DFT results

r²SCAN+rVV10 run on single V atom substituted for S in free-standing monolayer 2H-MoS2 finished: most stable charge with Fermi level in mid gap = 0.00 e
r²SCAN+rVV10 run on Cl_Se–V_Se complex with the vacancy across the layer in free-standing monolayer 2H-WSe2 finished: most stable charge with Fermi level in mid gap = 0.00 e
HSE06 run on Al adsorbed on free-standing single-layer 2H-MoTe2 finished: most stable charge with Fermi level in mid gap = 1 e, highest stable charge = 1 e, lowest stable charge = -1 e
rev-vdW-DF2 run on Zr_W–H_ad defect pair in a free-standing trigonal-prismatic (2H) WS2 monolayer finished: most stable charge with Fermi level in mid gap = -1 e
dielectric-dependent range-separated hybrid r²SCAN run on substitutional defect Te_Se in an unsupported InSe sheet one monolayer thick finished: most stable charge with Fermi level in mid gap = 0.00 e, only stable charge = 0.00 e
r²SCAN+rVV10 run on Ti adatom on freestanding monolayer 1T-PtSe2 finished: most stable charge with Fermi level in mid gap = 0.00 e
HSE06 run on Y on Pd's site in free-standing monolayer PdSe2 (pentagonal) finished: most stable charge with Fermi level in mid gap = 0.00 e, highest stable charge = 1 e, lowest stable charge = -1 e
dielectric-dependent range-separated hybrid r²SCAN run on Re on Mo's site beside a vacancy of Se in free-standing monolayer 2H-MoSe2 finished: most stable charge with Fermi level in mid gap = 0.00 e, highest stable charge = 1 e, lowest stable charge = -1 e
HSE06 run on silver adatom on free-standing monolayer hexagonal BN finished: most stable charge with Fermi level in mid gap = 0.00 e, highest stable charge = 1 e, lowest stable charge = -1 e